Formula  Symmetry  Case  Method  Remark  Result
Mg2SeCl2  P-3m1, No. 164  -  r²SCAN+D3(BJ)  -  density 3.093 g/cm³; mean distance to the nearest neighbour 2.554 Å; mean distance from Se to its 6 nearest neighbours 2.683 Å
Hf3PtS8  -  neutral S vacancy (site 2 of 4) in a sheet, 36-atom cell  r2SCAN  -  height between the outermost atoms 4.257 Å; mean outward shift of the defect site's first shell of neighbours 0.493 Å; largest shift of a host atom 0.885 Å
Ti4H3F5  P-43m  -  SevenNet-0 (machine-learned potential)  doubtful: the cell and its end members may not have kept one structure  energy of mixing from TiH2 and TiF2 in the Fm-3m structure 178.3 meV/atom
Ag2AlBO4  I-4, No. 82  (100) face, 9.6 Å slab  LDA  -  ionization energy 5.77 eV
Ba4Zn2As2BiSb  Pm, No. 6  -  r2SCAN  -  energy of formation -1.06 eV/atom
NbRu2Al  Fm-3m  Mg substituting for Nb, 1 in 8  SCAN  -  density of states within about 0.4 eV of the Fermi level 0.418 states/eV per atom
lanthanum yttrium scandium oxide La3YSc2O9  Cm, No. 8  N at the O position (N_O) (site 3 of 9), substituted fraction x = 1/27  HSE06  -  computed gap between filled and empty levels 2.489 eV; net spin moment of the cell 1 μB; largest spin moment on one atom 0.721 μB
scandium oxide Sc5O2  P-1, No. 2  -  r2SCAN  -  density of states within about 0.4 eV of the Fermi level 0.990 states/eV per atom